compound; symmetry; method; transverse elastic wave velocity in the polycrystal [km/s]; Debye temperature (elastic) [K]
Na3BSeS2; C2/c; PET-OMat-S (machine-learned potential); 2.139; 249.3
Cu2NiPt; Pmm2; PBEsol; 2.367; 344.5
Al8NiCo3Fe4; Pm-3m; EAM (force field); 2.696; 381.8
ordered YTa0.5Nb0.5O4; P1; MACE-MPA-0 (machine-learned potential); 3.309; 474.8